* In1 Te1 (space group #187), at p = 1.5 GPa: LDA (remark: doubtful: it includes the strain energy of another functional's geometry) ΔH relative to R3m 0.96 meV/atom
* RuCoAl2 (space group Fm-3m): PBEsol formation enthalpy -0.62 eV/atom
* B1 N1 O2, nanosheet, uniaxial strain of +0.5% in the sheet plane, transverse to the shortest primitive vector: PBEsol (remark: without LO-TO splitting) highest Γ-point phonon frequency 1325 1/cm
* Mn2 O7 Ti2 (space group #12): PBE+U formation enthalpy -2.74 eV/atom